DFT results

Formula, Space group, Case, Functional, Remark, Result
low-density a-InGaZnO4 (ρ = 4.75 g/cm³), -, "Ga atom (neighbours O at 1.84, 1.88 and 1.92 Å; H at 1.53 Å; nearest metal In at 2.99 Å; 1.53 Å from the defect) at an O vacancy holding one H (charge -1; as H on metal; the missing O was bonded to 1 In, 1 Ga and 1 Zn; nearest metals In at 2.0 Å, Zn at 2.0 Å, Ga at 2.0 Å, Ga at 3.0 Å and Zn at 3.7 Å)", HSE06 ΔSCF on r2SCAN geometries, "not checked against measurements; a learned potential made the glass; it may ionize in a larger cell; metals trap two of the electrons, and in HSE06 such forms are almost never as stable as charge +1; without the cell's charged background, about 0.2 eV higher per unit of positive charge", XPS chemical shift ΔE_b of the Ga 2p level relative to its mean in the defect-free film -0.38 eV
"otherwise clean Si(001)-2×1, strained by +1.5% in its plane", -, "reaction SiH2Cl* → SiH2* + Cl* (decomposition of an adsorbed fragment; the group's Cl moves to a surface Si atom that is three or more bonds from its site, and its Si atom bonds to a surface Si atom that is two bonds from its site) at the two atoms of one dimer (Si-SiH2Cl and Si-Cl), 2.44 nm² cell", transition-state theory on rev-vdW-DF2//r2SCAN+rVV10, r2SCAN+rVV10 missed its lab check on barriers; a bare dimer is flat rather than buckled in some state; on this stretched face a flat dimer may be lower; the path was followed in a higher electronic state, "log10 k (s⁻¹) for barrier crossing from the initial state of the path, 400 °C 6.5; log10 k (s⁻¹) for barrier crossing from the initial state of the path, 600 °C 7.8; log10 k (s⁻¹) for barrier crossing from the initial state of the path, 800 °C 8.6; log10 k (s⁻¹) for barrier crossing from the initial state of the path, 1000 °C 9.2"
gaseous As(O)H2, -, name: dihydridooxoarsenic, ωB97M-V//ωB97X-D3(BJ), spin-contaminated, cation relaxation energy (E_relaxed − E_neutral geometry) -1.01 eV
"hydroxylated wurtzite ZnO(0001), with 5.6 bridging OH per nm²", -, "surface O atom (bonded to H and Zn, and to C of the adsorbate; donating an H bond to O; 0.6 Å above the adsorbate-free surface's top heavy atom) beside intact adsorbed acetic acid, coverage 0.92 per nm²", r2SCAN+rVV10, "the slab has an unscreened polarization field; at best metastable, as a reacted form is lower; a bond of the surface opens", O-H bond distance 1.06 Å; O-Zn bond distance 2.03 Å; substrate–adsorbate bond distance d(O–C) 1.45 Å; H···O hydrogen-bond length (as donor) 1.47 Å
orthorhombic Al2 Sn2 Sr3, "Immm, No. 71", "structure optimized with r2SCAN, axes chosen so that c > b > a", PBEsol + Boltzmann transport with a constant mean free path, the same calculation in r2SCAN missed its lab check; a component's sign depends on the scattering that is assumed; so anisotropic that a polycrystal's value can lie far from the mean, "ordinary R_H (B ∥ a, B → 0, 295 K) -2.17 ×10⁻¹⁰ m³/C; 295 K ordinary Hall coeff. (low field, B along b, − for electrons, + for holes) -4.94 ×10⁻¹⁰ m³/C; low-field ordinary Hall coeff. (295 K, B ∥ c, n-type negative) 4.31 ×10⁻¹⁰ m³/C; 295 K ordinary Hall coeff. (low field, avg. over directions, − for electrons, + for holes) -0.934 ×10⁻¹⁰ m³/C"
hcp Ru(0001) / 2.4 O atoms per nm² / CsCl-type NiAl(110) junction, -, "bottom → top, 13:7 surface cells, ε_max = 1.1%, close-packed rows ∥", r²SCAN, this method missed its lab check; an idealized interface; the parted faces rebuild; it has moments that may be an artifact; a lower structure may exist, work of separation W_sep at the weakest plane 3.02 J m⁻²
gaseous RhH(CO)4, -, name: tetracarbonylhydridorhodium, ωB97X-D3(BJ), -, ∠(C–Rh–H)_max 180 degrees
single Cs atom on freestanding 1H-MoS2 monolayer with one S vacancy in the top S layer, -, adsorption site on approach from below, r2SCAN+rVV10, -, net atomic charge of Cs from Bader analysis 0.91 e; local magnetic moment on the Cs atom from Hirshfeld partitioning 0.00 Bohr magnetons; total magnetization 1 Bohr magnetons; nearest-neighbour Cs–S distance 3.38 Å
an interstitial N2 molecule in amorphous Ga-Zn oxide (Ga:Zn = 1:2), -, "at a site beside a void where it rests at charge 0 as an N2 molecule, with N bonded to no metal, and N bonded to no metal, Fermi level at the conduction band minimum, against N2 gas", HSE, a learned potential made the glass; not checked against measurements; without dispersion; one site in one model; includes a lasting rearrangement of the glass, formation energy of the defect in the 0 charge state 0.46 eV
CC(O)O* → CO2* + C* on Mo(321), -, -, RPBE//rev-vdW-DF2, not checked against measurements, reaction energy at infinite separation of the adsorbed species 0.08 eV
zinc-blende GaP, F-43m, "interstitial H, with the pure elements as reservoirs", HSE, not checked against measurements, defect formation energy at mid-gap 1.61 eV; equilibrium charge state for a mid-gap Fermi level 1 e; formation energy at the VBM for charge state +1 0.48 eV; formation energy at the VBM for charge state -1 3.06 eV
amorphous-phase SiO2, -, "reaction Si-O + HCl → Si-Cl + H-O of one molecule with one Si-O bond, attack on Si bonded to 4 O, cleaving one 1.63 Å bond to O that bridges 2 Si at 143°, site chosen for low product energy", transition-state theory on r2SCAN+rVV10, not checked against measurements; a learned potential made the glass; may be several orders of magnitude too high; no tunnelling or back reaction, "log10(k/s⁻¹) at 25 °C, with the molecule already next to the bond -11.3; decadic logarithm of the rate in s⁻¹, normalised per bond, with the dissolved molecules in equilibrium with 1 bar of gas at 25 °C -11.4"